Computed values

Task: estimate the r²SCAN+rVV10 result for the band of the skeletal bend at Hf bonded to F and six O (mixed with the skeletal bend at W bonded to five F and two O; the 2nd highest in wavenumber of 4 such; one mode per cell) at the reacting site after the step O-H* + WF6 → O-WF5* + HF on hydroxylated (-111)-oriented monoclinic HfO2 surface with 2.3 × 10¹⁴ terminal and 2.3 × 10¹⁴ bridging OH per cm² (1.3 nm² surface cell) (remark: not checked against measurements; the product may have lower forms).
Answer: IIR per cell (E ⊥ surface) 2.0 km/mol